| Compound | Space group | Method | Result |
|---|---|---|---|
| Zr2NbGe2 | P4/mbm | r²SCAN | formation energy -0.83 eV/atom |
| Ag8Zn4MnSc3F28 | Pm | HSE | calculated band gap 3.06 eV |
| CrW12Mo11O48 | Cmmm | r2SCAN+U | volume 11.7 Å³/atom |
| LiSn3Te4 | I4/mmm | r2SCAN+rVV10 | elongation of the equilibrium shape 1.03; flatness of the equilibrium shape 1; mean surface energy of the equilibrium shape 0.33 J/m²; formation energy of a 5 nm particle -0.343 eV per atom; sphericity of the equilibrium shape 0.89 |